First-principles data

the reaction CCHCHC* + O* → CCHCC* + OH* on W(110) was studied in harmonic transition-state theory on optB88-vdW//rev-vdW-DF2 (remark: the same calculation in rev-vdW-DF2 missed its lab check on barriers), where its base-10 logarithm of the per-site forward rate constant in s⁻¹ at 200 °C and unit coverages equals -11.1, its base-10 logarithm of the per-site forward rate constant in s⁻¹ at 300 °C and unit coverages equals -6.8, its base-10 logarithm of the per-site forward rate constant in s⁻¹ at 400 °C and unit coverages equals -3.8 and its log10 of the reverse rate coefficient in s⁻¹ per surface site at 300 °C, for unit coverages of the reacting species equals 4.3.